| Formula | Space group | Method | Calculated energy gap [eV] |
|---|---|---|---|
| ZnMn4O8 | Cm | r2SCAN+U | 1.34 |
| hexagonal Be₃NbN₃ | P6̄m2 | DFT-r2SCAN | 1.55 |
| KLi2P | Pmmn | DFT-r2SCAN | 1.46 |
| Li4FeH6 | Im-3m | DFT-HSE06 | 3.91 |